DFT results

ordered RuGe0.5Si0.5 (P4/mmm, #123)
functional: PBEsol
K_0: 255 GPa

AuAg(11-20) (R-3m, #166), slab thickness = 8.8 Å
functional: PBE
surface energy γ: 0.89 J/m²